DFT results

## Si(100)-(2×1), with one H on each dimer atom, then modified (added HCl: 2.5 per nm²), recoil ejection of SiHCl2 from the surface, kick along the outward normal to the group SiHCl2 as a whole, which has 1 Si-Si bond to the surface and whose Si lies 1.08 Å below the highest atom, 1.18 nm² cell at 0 K
r2SCAN molecular dynamics results
remark: not checked against measurements
outward kinetic energy left to the SiHCl2 once it has escaped (estimated after a recoil of 4.356 eV): 0.07 eV